Simulation summary

Q: What does HSE06@PBE give for the (100) surface of HfO2 in P42/nmc (8.9 Å film)?
A: The computed minimum direct energy gap is 4.947 eV.
When bulk HfO2 (phase not stated) is measured, the smallest direct gap is 5.9 eV.